Computed values

Compound & Space group & Theory & Free-carrier plasma frequency [eV] & r.m.s. Fermi speed [×10⁵ m/s] & ρ0 × λ [×10⁻¹⁶ Ω m²] \\
\hline
Nb6SnTe & Pm-3 & r2SCAN meta-GGA & 2.29 & 3.40 & 33.5 \\
PPdRh & F-43m & r2SCAN meta-GGA & 5.41 & 5.48 & 11.4 \\